DFT results

| formula | system | method | remark | result |
|---|---|---|---|---|
| bare molybdenum(110) | reaction Mo(cht)(CO)3 → Mo(cht)(CO)3* (between the inhibitors; Mo(cht)(CO)3 = tricarbonyl(cycloheptatriene)molybdenum) at a full inhibitor layer of trimethoxy(propyl)silane (bound by Si(nPr)(OMe)3 → SiC5H13O2* + CH2O* + ½ H2; 2.0 per nm²), supercell area of 1.54 nm² | rev-vdW-DF2//r2SCAN+rVV10 | not checked against measurements; the inhibitors move aside, over an unknown barrier | energy change of reaction from isolated reactants to adsorbed products -2.04 eV |
| RuO(OH)(ads) → RuO2(ads) + H(ads) on Al-terminated RuAl(100) | - | rev-vdW-DF2 | this method puts whole depositions too far uphill | reaction energy E_rxn, non-interacting separate adsorbates 0.08 eV |
| Al(CH3)3Br(ads) → Al(CH3)3(ads) + Br(ads) on Al-terminated Al3Ti(110) | - | RPBE//rev-vdW-DF2 | this method puts whole depositions too far uphill | reaction energy E_rxn, non-interacting separate adsorbates -0.08 eV |
| reaction Al(C2H5)2(hfac)* → Al(C2H5)2* + hfac* on Al-terminated θ-CuAl2(001) | hfac: hexafluoroacetylacetonate | r2SCAN+rVV10//rev-vdW-DF2 | this method puts whole depositions too far uphill; the surface itself rearranges | reaction energy E_rxn, non-interacting separate adsorbates 0.24 eV |
| CH3C(CH3)NH2(ads) → CH3C(CH3)NH(ads) + H(ads) on the Rh(111) surface | - | rev-vdW-DF2 | not checked against measurements | reaction energy E_rxn, non-interacting separate adsorbates -0.06 eV |
| cleavage of Al(CH3)ClF* into AlClF* and CH3* on γ-TiAl(110) terminated by Al | - | rev-vdW-DF2 | this method puts whole depositions too far uphill | reaction energy E_rxn, non-interacting separate adsorbates 0.41 eV |
| the reaction H2* + Br* → HBr* + H* on Si-terminated TiSi(210) (axes b < c < a) | - | rev-vdW-DF2 | not checked against measurements | reaction energy E_rxn, non-interacting separate adsorbates 1.16 eV |
| methyl-terminated amorphous SiO2 with residual OH (2.8 Si-CH3 and 1.4 OH per nm²), a model of SiOCH | reaction O-H* + Ru(cymene)(chd) → O-Ru(cymene)(chd·H)* (Ru(cymene)(chd) = (1,3-cyclohexadiene)(p-cymene)ruthenium) at a full inhibitor layer of (dimethylamino)trimethylsilane (bound by SiMe3(NMe2) + H* → SiC3H9* + C2H7N; 0.7 per nm²), supercell area of 1.45 nm² | HSE06-D3(BJ)//r2SCAN+rVV10 | not checked against measurements; one patch of a glass that a learned potential made; the slab may have a lower form | energy change of reaction from isolated reactants to adsorbed products -0.39 eV |
| Si(100)-(2×1):Cl with one Cl on each dimer atom | etch step (*Ge)2(*SiCl)SiCl → the surface without it + SiCl2(g) (SiCl2 leaving, with its neighbour's Cl; Ge in place of two of the site's Si neighbours), cell area 1.18 nm² | HSE06-D3(BJ)//r2SCAN+rVV10 | not checked against measurements; for the first to leave a perfect terrace | reaction energy excluding product desorption 4.69 eV |
| the reaction CCC* → C2* + C* on Al/Ir-terminated IrAl(110) | - | r2SCAN+rVV10//rev-vdW-DF2 | not checked against measurements | reaction energy E_rxn, non-interacting separate adsorbates -0.34 eV |
| bare (100) face of TiN | reaction [C4H9O3P]H* + MoF6 → [C4H9O3P]MoF5* + HF at a full inhibitor layer of butylphosphonic acid (bound by BuPO3H2 → PC4H10O3* + ½ H2; 5.6 per nm²), less one molecule per cell,, supercell area of 1.78 nm² | optB88-vdW//r2SCAN+rVV10 | not checked against measurements; other bonds change too | net reaction energy with reactants and products at infinite separation -1.75 eV |
| the reaction Rh(C2H5)F3* → Rh(C2H5)F2* + F* on Al/Rh-terminated RhAl(110) | - | r2SCAN+rVV10//rev-vdW-DF2 | this method puts whole depositions too far uphill | reaction energy E_rxn, non-interacting separate adsorbates -0.11 eV |
| Si0.5Ge0.5(100)-(2×1), with one H on each dimer atom | etch step (*Si)2(*SiH)GeH + HCl(g) → (*Si)(*SiH)GeHCl + *SiH (HCl breaking the Ge-Si back bond), at a site where one Ge atom starts bonded to H at 1.54, Si at 2.40, Si at 2.41, Si at 2.44 Å, 1.22 nm² cell | ωB97M-V//r2SCAN+rVV10 | not checked against measurements; one random arrangement of the alloy; other bonds change too | reaction energy ΔE_r from the isolated reactants to the product 1.63 eV |
| HCl* + O* → OH* + Cl* on Ir(111) | - | rev-vdW-DF2 | not checked against measurements | reaction energy E_rxn, non-interacting separate adsorbates -0.92 eV |
| bare copper(111) | reaction Hf(MeCp)2Me(OMe) → Hf(MeCp)2(OMe)* + Me* (Hf(MeCp)2Me(OMe) = methoxo(methyl)bis(methylcyclopentadienyl)hafnium) at a full inhibitor layer of acetic acid (bound by AcOH → C2H3O2* + ½ H2; 6.7 per nm²), supercell area of 1.48 nm² | r2SCAN+rVV10 | not checked against measurements; a product has no bond to the surface, and might desorb; the inhibitors move aside, over an unknown barrier | energy change of reaction from isolated reactants to adsorbed products 0.79 eV |
| the reaction O3* → O2* + O* on Ru(10-15) | - | r2SCAN+rVV10//rev-vdW-DF2 | not checked against measurements | reaction energy E_rxn, non-interacting separate adsorbates -3.54 eV |